Simulation summary

[Hg(HSO₄)(H₂O)₅]+ in aqueous media, octahedral, singlet, ligand bound by 1 sulfuryl O, protonated at sulfuryl O; ligand, in any protonation state: sulfate by B3LYP-D4/C-PCM with 12 explicit outer waters => mean bond length from Hg to the ligand's sulfuryl O 2.593 Å, mean bond length from Hg to water 2.395 Å, number of hydrogen bonds donated to the outer waters 9, number of hydrogen bonds accepted from the outer waters 5